Simulation summary

vdW-DF-cx gives Ga2AlAsS3 (No. 8) (remark: doubtful: it includes the strain energy of another functional's geometry) a formation enthalpy of -0.73 eV atom⁻¹.
HSE06 predicts that VRh2(100) surface (No. 62) (d_slab = 10.3 Å) (remark: doubtful: it includes the strain energy of another functional's geometry) has a surface energy per unit area of 2.76 J/m².